Calculated properties

Within HSE06 + SOC, conduction electrons in tetragonal ordered Hg0.5Zn0.5Se (I-42d) is found to have a thermopower at 300 K for a doping level of 1e+18 cm⁻³ of -180 μV K⁻¹ and a thermopower at 300 K for a doping level of 1e+19 cm⁻³ of -58 μV K⁻¹.
Electrons in La2ZrO5 (Pnma) was studied in HSE06 + SOC, where its thermopower at 300 K for a doping level of 1e+18 cm⁻³ equals -639 μV K⁻¹, its thermopower at 300 K for a doping level of 1e+19 cm⁻³ equals -442 μV K⁻¹, its thermopower at 300 K for a doping level of 1e+20 cm⁻³ equals -254 μV K⁻¹ and its thermopower at 300 K for a doping level of 1e+21 cm⁻³ equals -85 μV K⁻¹.
Within HSE06 + SOC, hole-type charge carriers in trigonal ordered MgTe0.5Se0.5 (P3m1) is found to have a thermopower at 300 K for a doping level of 1e+18 cm⁻³ of 488 μV K⁻¹, a thermopower at 300 K for a doping level of 1e+19 cm⁻³ of 293 μV K⁻¹, a thermopower at 300 K for a doping level of 1e+20 cm⁻³ of 117 μV K⁻¹ and a thermopower at 300 K for a doping level of 1e+21 cm⁻³ of 23 μV K⁻¹.
Holes in beta-SnS (Cmcm) was studied in HSE06 + SOC, where its thermopower at 300 K for a doping level of 1e+18 cm⁻³ equals 331 μV K⁻¹, its thermopower at 300 K for a doping level of 1e+19 cm⁻³ equals 155 μV K⁻¹ and its thermopower at 300 K for a doping level of 1e+20 cm⁻³ equals 66 μV K⁻¹.
Hole-type charge carriers in triclinic magnesium pyroborate was studied in r2SCAN + SOC (remark: The holes are so heavy that they may hop rather than move in bands, which the calculation assumes), where its thermopower at 300 K for a doping level of 1e+18 cm⁻³ equals 742 μV K⁻¹, its thermopower at 300 K for a doping level of 1e+19 cm⁻³ equals 543 μV K⁻¹, its thermopower at 300 K for a doping level of 1e+20 cm⁻³ equals 345 μV K⁻¹ and its thermopower at 300 K for a doping level of 1e+21 cm⁻³ equals 152 μV K⁻¹.
Within HSE06 + SOC, hole-type charge carriers in monoclinic barium tetrafluoroborate (C2/m) (remark: The holes are so heavy that they may hop rather than move in bands, which the calculation assumes) is found to have a thermopower at 300 K for a doping level of 1e+18 cm⁻³ of 798 μV K⁻¹, a thermopower at 300 K for a doping level of 1e+19 cm⁻³ of 600 μV K⁻¹, a thermopower at 300 K for a doping level of 1e+20 cm⁻³ of 401 μV K⁻¹ and a thermopower at 300 K for a doping level of 1e+21 cm⁻³ of 204 μV K⁻¹.
Within HSE06 + SOC, conduction electrons in monoclinic O9ScV3 (C2/c) is found to have a thermopower at 300 K for a doping level of 1e+18 cm⁻³ of -560 μV K⁻¹, a thermopower at 300 K for a doping level of 1e+19 cm⁻³ of -363 μV K⁻¹, a thermopower at 300 K for a doping level of 1e+20 cm⁻³ of -180 μV K⁻¹ and a thermopower at 300 K for a doping level of 1e+21 cm⁻³ of -57 μV K⁻¹.
Hole-type charge carriers in orthorhombic yttrium orthosilicate (Pnma) was studied in HSE06 + SOC, where its thermopower at 300 K for a doping level of 1e+18 cm⁻³ equals 752 μV K⁻¹, its thermopower at 300 K for a doping level of 1e+19 cm⁻³ equals 554 μV K⁻¹, its thermopower at 300 K for a doping level of 1e+20 cm⁻³ equals 356 μV K⁻¹ and its thermopower at 300 K for a doping level of 1e+21 cm⁻³ equals 164 μV K⁻¹.